DFT results

Task: estimate the HSE06 hybrid DFT result for BaCl12Sn2Sr in R-3m, no. 166.
Answer: calculated bandgap energy 3.75 eV